Within r²SCAN+U+rVV10 and HSE06, CoSeO3·H2O (P21/c) is found to have an ωLO,max of 3599 1/cm. BaSiS₃ (C2/c, monoclinic) was studied in r²SCAN and r²SCAN+rVV10, where its ωLO,max equals 640 1/cm. Within r²SCAN and r²SCAN+rVV10, Sr₅CaTe₆ (C2/m, monoclinic) is found to have an ωLO,max of 184 1/cm. ZnAlSbTe (R3m, rhombohedral) was studied in r²SCAN and r²SCAN+rVV10, where its ωLO,max equals 337 1/cm. Within DFT (r2SCAN), Ca₁₀Si₃O₁₂(SO₄)₃F₂ (P6̄, hexagonal) (remark: has imaginary modes) is found to have an ωLO,max of 1189 1/cm. Within r²SCAN and r²SCAN+rVV10, Cd2SeS (P3m1) is found to have an ωLO,max of 293 1/cm. La₂CuPdO₆ (P2₁/c, monoclinic) was studied in PBEsol+U, where its ωLO,max equals 624 1/cm. In(IO3)3 (R-3) was studied in r²SCAN and r²SCAN+rVV10, where its ωLO,max equals 846 1/cm. Within r²SCAN+U and HSE06, GdNi(SO₄)(OH)₃ (Pnma, orthorhombic) is found to have an ωLO,max of 3637 1/cm. vaterite-type ErBO₃ (C2/c, monoclinic) was studied in DFT (r2SCAN), where its ωLO,max equals 1212 1/cm. layered LiCrO₂ was studied in r²SCAN+U and HSE06, where its ωLO,max equals 726 1/cm. Sr3SbP (Pnma) was studied in r²SCAN and r²SCAN+rVV10, where its ωLO,max equals 283 1/cm. Bi₂SiO₅ (C2/c, monoclinic) was studied in DFT (r2SCAN), where its ωLO,max equals 985 1/cm. TlGeI₃ (Pnma, orthorhombic) was studied in r²SCAN and r²SCAN+rVV10, where its ωLO,max equals 171 1/cm. Within DFT (r2SCAN), Sr₂RhSbO₆ (P2₁/c, monoclinic) is found to have an ωLO,max of 698 1/cm. Within DFT (r2SCAN), larnite (Ca₂SiO₄) is found to have an ωLO,max of 1059 1/cm.